formula, space group, case, theory, remark, static ε_r
SrCuH3, Cmc21, at 10 GPa, r²SCAN, -, 10.4
TiSiC2, "R3m, No. 160", "+2% (0001) biaxial strain, out-of-plane dimension fixed", GGA-PBEsol, doubtful, 20.8
AlGa3GeO8, "Cm, No. 8", -, GGA-PBEsol, -, 10.2
TlSrBr3, R3c, -, GGA-PBEsol, -, 9.0